| compound | functional | remark | ΔE_ads from the free atom (negative = exothermic) [eV] |
|---|---|---|---|
| single Ag adatom on Al(111) with both in-plane lattice constants reduced by 1.5% | RPBE | the same calculation in r2SCAN+rVV10 missed its lab check on metal adatoms | -1.754 |